{"formula": "Rb3UTe4", "sg": "P2/c, monoclinic", "xc": "hybrid DFT (HSE06)", "theoretical smallest valence-to-conduction band separation at the same k-point [eV]": 1.38}
{"formula": "TaCu3Po2Se2", "sg": "Cmm2, orthorhombic", "xc": "r²SCAN+rVV10", "hole effective mass along [100] [m₀]": 0.27, "mh* along c [m₀]": 0.50, "m*h,b [m₀]": 0.75}
{"formula": "HfMn4Ga", "sg": "F-43m, cubic", "xc": "DFT (r2SCAN)", "ωp [eV]": 2.00, "√⟨v_F²⟩ [×10⁵ m/s]": 1.95, "resistivity–mean free path product (ρλ) [×10⁻¹⁶ Ω m²]": 26.8}
{"formula": "Y2Ni2Al", "sg": "C2/c, monoclinic", "xc": "DFT (r2SCAN)", "4d orbital population per Y atom (occupied states)": 2.1, "centre of gravity of the occupied Y 4d states with respect to the Fermi energy [eV]": -2.17, "3d orbital population per Ni atom (occupied states)": 8.9, "centre of gravity of the occupied Ni 3d states with respect to the Fermi energy [eV]": -2.03, "3p orbital population per Al atom (occupied states)": 2.5, "centre of gravity of the occupied Al 3p states with respect to the Fermi energy [eV]": -2.48}
{"formula": "Ca2Pd3Pt", "sg": "R-3m, rhombohedral", "xc": "DFT (r2SCAN)", "imaginary part of the interband dielectric function at 3 eV": 10, "imaginary part of the interband dielectric function at 5 eV": 4.6}
{"formula": "Nd2Sb", "sg": "I4/mmm, tetragonal", "xc": "r²SCAN+rVV10", "remark": "4f moments left out", "fractional change in magnetic moment per fractional change in volume": 2.42, "bulk modulus [GPa]": 62.2}
{"formula": "C16H24N2NiO10S2", "sg": "P-1, triclinic", "xc": "r²SCAN+rVV10", "electron DOS effective mass [m₀]": 11, "effective conduction band density of states (300 K) [cm⁻³]": 9.1e+20, "separation between the lowest conduction band and the next one of the same spin [eV]": 0.06, "energy of the opposite-spin conduction band minimum above the CBM [eV]": 0.00, "effective mass of a hole (m*h) [m₀]": 5.5, "mh* (DOS) [m₀]": 5.9}
{"formula": "La8Ir5Ag", "sg": "I-4, tetragonal", "xc": "DFT (r2SCAN)", "modulus of rigidity [GPa]": 16.3, "Young modulus [GPa]": 45.0, "Poisson's ratio": 0.38, "volumetric mass density [g/cc]": 9.67, "bulk modulus [GPa]": 64.8, "A^U": 1.7}